Calculations on C on O's site in HfO2 in Pca21 (charge -1, spin 1/2, on the O site with 4 Hf at a mean 2.18 Å, about C1 symmetry, nucleus: Hf with 6 O at 2.09 to 2.31 Å and 1 C at 2.21 Å, 2.21 Å from the atom with the most spin) with PBEsol on HSE06 geometries (remark: the electron may be partly the host's own; the isotropic part lacks core polarization) yield an isotropic hyperfine coupling constant of ¹⁷⁷Hf of 63.6 MHz and a dipolar ¹⁷⁷Hf hyperfine coupling constant T (A∥ = a_iso + 2T) of 10.8 MHz.
With r2SCAN meta-GGA, we obtain for the point defect F(O) in alpha-quartz silica (net spin 1 μB at charge 0 and 0 μB at charge -1, in a metastable form at charge 0) (remark: one charge is never the lowest (negative U); it has rearranged away from the named sites; one vibration describes it poorly; such values missed their lab check) a Huang–Rhys S of the final charge state 0 after a vertical transition at the geometry of charge state -1 of 100, an effective phonon energy ħΩ in charge state 0, along the 0/-1 configuration coordinate of 23 meV, a Huang–Rhys S of the final charge state -1 after a vertical transition at the geometry of charge state 0 of 78, an effective phonon energy ħΩ in charge state -1, along the 0/-1 configuration coordinate of 35 meV and a FWHM at 0 K of the luminescence from hole capture by a centre of charge -1 of 0.61 eV.
With PBEsol ΔSCF on r2SCAN geometries, we obtain for a Ti atom (bonded to 1 H at 1.92 Å and 5 N at 1.99 to 2.16 Å; bonded to the added H; 2.1 Å into the electrode from the electrode's outer plane) at interstitial H (2.7 Å into the electrode from the electrode's outer plane) in a stack of m-HfO2(010) with TiN(001) top and bottom electrodes and 3.7 additional O atoms per nm² (remark: atoms' shifts narrowly missed their lab check; one small model of the interface) a change in the same atom's Ti 2p binding energy on introducing the defect of -0.19 eV, an initial-state Ti 2p binding energy shift relative to the same atom in the defect-free structure of -0.19 eV and a final-state term of ΔEB(Ti 2p) relative to the same atom in the defect-free model of 0.00 eV.
Calculations on LaPdAs in P63/mmc, No. 194 (r2SCAN structure) with r2SCAN+SOC + Boltzmann transport with a constant mean free path (remark: the same calculation in r2SCAN missed its lab check; the mean Hall coefficient's sign depends on the scattering that is assumed; so anisotropic that a polycrystal's value can lie far from the mean) yield an ordinary RH at 295 K (H ∥ a, low-field limit, negative if electron-like) of -13.8 ×10⁻¹⁰ m³/C, an ordinary part of the weak-field Hall coefficient at 295 K for H//c (RH < 0 if electron-like) of -14.0 ×10⁻¹⁰ m³/C and a direction-averaged ordinary low-field Hall coefficient RH at 295 K (negative for electrons) of -13.9 ×10⁻¹⁰ m³/C.
Calculations on substitutional defect Se_S in an unsupported 1T-PtS2 sheet one monolayer thick with dielectric-dependent range-separated hybrid r2SCAN (remark: the defect holds the carrier little better than the perfect sheet does; such values missed their lab check) yield a (0/-) charge transition level above the VBM of 3.11 eV, a (0/-) charge transition level below the CBM of 0.05 eV and a defect level ε(0/-1) with respect to the vacuum level of -4.16 eV.
With LAK on r2SCAN geometries, we obtain for an O atom (bonded to 1 In, 1 Ga and 2 Zn; 2.90 Å from the defect) at an O vacancy holding one H (charge +1; as H on metal; the missing O was bonded to 3 Ga; nearest metals Ga at 1.6 Å, Ga at 2.1 Å, Ga at 2.7 Å, Ga at 2.8 Å and In at 3.3 Å) in a-InGaZnO4 model prepared by cooling at 3 K/ps (remark: such values missed their lab check; a learned potential made the glass; includes a lasting rearrangement of the glass) a C_Q(¹⁷O) of -2.55 MHz.
Calculations on the gas-phase dissociation GeEt2Cl2⁻ → GeEtCl2⁻ + C2H5 with ωB97M-V//ωB97X-D3(BJ) (remark: not checked against measurements) yield a D(0 K) of 1.00 eV.
Calculations on the reaction PF2* → PF* + F* on Si-terminated MnP-type RhSi(011) (axes b < a < c) with harmonic transition-state theory on optB88-vdW//rev-vdW-DF2 (remark: the same calculation in rev-vdW-DF2 missed its lab check on barriers) yield a log10 kf(200 °C) in s⁻¹ of 10.0, a log10 kf(300 °C) in s⁻¹ of 10.5, a log10 kf(400 °C) in s⁻¹ of 10.8 and a log10(k_rev/s⁻¹) at 300 °C, per site at unit coverages of 0.2.
With harmonic transition-state theory on rev-vdW-DF2, we obtain for the reaction CH2CHC* → CHCHC* + H* on N/Ti-terminated TiN(100) (remark: this method missed its lab check on barriers) a log10 kf(200 °C) in s⁻¹ of 0.9, a log10 kf(300 °C) in s⁻¹ of 3.0, a log10 kf(400 °C) in s⁻¹ of 4.4 and a log10(k_rev/s⁻¹) at 300 °C, per site at unit coverages of 10.3.
With HSE06 hybrid DFT, we obtain for NaIrO3 in Cmcm (r2SCAN structure, axes a < c < b) a ⟨vF⟩ of 4.31 ×10⁵ m/s.
Calculations on rutile-type TiO2 with 2 Y on the Ti sublattice and 2 Cl on the O sublattice per 8-formula-unit cell (lowest arrangement found, stress-free, space group Imma) with DFT (PBEsol) (remark: not checked against measurements) yield a calculated band gap Eg of 2.1 eV.
Calculations on CaZnGe in P63/mmc (r2SCAN structure) with r2SCAN meta-GGA yield a ⟨vF⟩ of 4.33 ×10⁵ m/s.
With rev-vdW-DF2, we obtain for Ti in place of one Ni atom in the top plane of the Ni-terminated δ-Ni2Si(100) surface (axes b < a < c) (remark: this method missed its lab check on pure metals) an E_seg (vs. equivalent site 4.4 Å deep, negative when this site is preferred) of -0.06 eV.
With r2SCAN+rVV10, we obtain for one Mn atom on free-standing monolayer 1H-WS2 with a vacancy of one W and all its six S neighbours (remark: not checked against measurements; the empty opening is metastable; the atom falls into the opening, which then holds it; leaving the opening costs more) a permeation barrier across the sheet, referenced to the landing site of 0.00 eV.
Calculations on the gas-phase dissociative ionization e⁻ + ZnH(vinyl) → Zn(vinyl) + H⁺ + 2 e⁻ with B2GP-PLYP-D3(BJ)//ωB97X-D3(BJ) (remark: not checked against measurements) yield a thermochemical onset at 0 K of 16.89 eV.
Calculations on wurtzite AlN with Ca on 16.7% of the cation sites and Hf on 16.7% of the cation sites ((0001) film at -3% biaxial strain, one quasi-random Al32Ca8Hf8N48 cell) with r2SCAN+rVV10 yield an average effective coordination number of Al of 3.9, an average bond length lav of Al of 1.890 angstrom, an average effective coordination number of Ca of 4.0, an average bond length lav of Ca of 2.253 angstrom, an average effective coordination number of Hf of 4.0 and an average bond length lav of Hf of 2.030 angstrom.